DFT results

Measurements on Al (Fm-3m) find a mean surface energy of 0.98 J/m². The (10-10) surface of dhcp Al [P63/mmc] (12.4 Å film) was studied in DFT (r2SCAN) (remark: doubtful: it includes the strain energy of another functional's geometry), where its γ_surf equals 0.9 J m⁻². N substituting for S (next to 3 Ti) in TiMoS4 [P-6m2] (1 in 16) was studied in PET-OMAD-S (machine-learned potential) (remark: doubtful: it includes the strain energy of another functional's geometry), where its substitution energy equals 0.7 eV. the (11-20) NaSnN surface [P6_3mc, #186] (5.0 Å film) was studied in HSE06@PBE, where its ionisation energy equals 3.4 eV. Within DFT-PBEsol, C substituting for N in Ti3N2 [R-3c] (12.5% C) is found to have a density of states N(E) averaged over approximately E_F ± 0.4 eV of 0.541 states/eV per atom.